## Sr3InCrO6 [R-3c]
HSE06 hybrid DFT results
calculated band gap Eg: 3.80 eV

## cubic Mg4P6ON12 [I-43m, no. 217]
HSE06 hybrid DFT results
calculated band gap Eg: 5.31 eV

## KBrO4 [Pnma]
HSE06 hybrid DFT results
calculated band gap Eg: 5.64 eV

## monoclinic MgNiSn3 [C2/m, no. 12]
r2SCAN meta-GGA results
calculated band gap Eg: 0.00 eV

## LaCrAsO [P4/nmm]
r2SCAN meta-GGA results
calculated band gap Eg: 0.00 eV

## tetragonal Ba2AuSb [P4/mmm, no. 123]
HSE06 hybrid DFT results
calculated band gap Eg: 0.00 eV

## orthorhombic K2PtO2 [Cmc21, no. 36]
HSE06 hybrid DFT results
calculated band gap Eg: 3.52 eV

## triclinic Tl2HAsO4 [P1, no. 1]
HSE06 hybrid DFT results
calculated band gap Eg: 3.53 eV

## orthorhombic dicalcium silicide [Pnma, no. 62]
HSE06 hybrid DFT results
calculated band gap Eg: 0.71 eV
observed: band gap 0.9 eV (298 K)

## monoclinic SrPd9Pt3 [C2/m, no. 12]
r2SCAN meta-GGA results
calculated band gap Eg: 0.00 eV

## rhombohedral Nb2MoTe2Se4 [R3m, no. 160]
HSE06 hybrid DFT results
calculated band gap Eg: 0.00 eV

## monoclinic Cu3NiCl8 [C2/m, no. 12]
HSE06 hybrid DFT results
calculated band gap Eg: 2.17 eV

## triclinic NiW3(PO4)6 [P1, no. 1]
HSE06 hybrid DFT results
calculated band gap Eg: 1.20 eV

## cubic YbPa3O8 [Pm-3m, no. 221]
HSE06 hybrid DFT results
calculated band gap Eg: 0.00 eV

## monoclinic La2NiGaO6 [P21/c, no. 14]
HSE06 hybrid DFT results
calculated band gap Eg: 1.55 eV

## monoclinic Li2Ba2RuO6 [C2/m, no. 12]
HSE06 hybrid DFT results
calculated band gap Eg: 1.00 eV